formula; space group; case; functional; result
CsKMoBr6; F-43m; -; PBEsol; minimum optical phonon frequency ω_min at the Γ point (imaginary modes negative) 19.07 cm^-1
Zn7Se5Te2; R3m, no. 160; -; MACE-MPA-0 (machine-learned potential); minimum optical phonon frequency ω_min at the Γ point (imaginary modes negative) 23.70 cm^-1
CF4; C2/c, no. 15; at 4 GPa; HSE06+D3; minimum optical phonon frequency ω_min at the Γ point (imaginary modes negative) 68.94 cm^-1
Pd2TeSe6; P-31m, no. 162; -; optB88-vdW; minimum optical phonon frequency ω_min at the Γ point (imaginary modes negative) 58.66 cm^-1
Pb4HgS5; R-3m, no. 166; -; PET-MAD-S 1.6 (machine-learned potential); minimum optical phonon frequency ω_min at the Γ point (imaginary modes negative) 24.98 cm^-1
ZnCN2; R-3m, no. 166; -; PBEsol; "minimum optical phonon frequency ω_min at the Γ point (imaginary modes negative) 180.0 cm^-1; strong-absorption onset (α = 10 μm⁻¹) 3.924 eV; R(589 nm) 18.00 %; refractive index at a wavelength of 589 nm 2.474; optical extinction coefficient at a wavelength of 589 nm 0.000; refractive index at a wavelength of 193 nm 1.909"
C5H5Br5; P21/c, no. 14; at 8 GPa; PET-OMAD-S+D3(BJ) (machine-learned potential); minimum optical phonon frequency ω_min at the Γ point (imaginary modes negative) -85.23 cm^-1
AgPd4Sn; F-43m; -; SevenNet-l3i5 (machine-learned potential); minimum optical phonon frequency ω_min at the Γ point (imaginary modes negative) -74.97 cm^-1
In2B2P3Sb; R3m, no. 160; -; PET-MAD-S 1.6 (machine-learned potential); minimum optical phonon frequency ω_min at the Γ point (imaginary modes negative) 39.67 cm^-1
BaYBS4; C2/m, no. 12; -; PET-MAD-S 1.6+D3(BJ) (machine-learned potential); minimum optical phonon frequency ω_min at the Γ point (imaginary modes negative) -44.45 cm^-1
Zr4HfAlN6; C2/m, no. 12; -; PBEsol; minimum optical phonon frequency ω_min at the Γ point (imaginary modes negative) 121.1 cm^-1
Be2HgZnS4; Cm; -; MACE-MPA-0 (machine-learned potential); minimum optical phonon frequency ω_min at the Γ point (imaginary modes negative) 41.72 cm^-1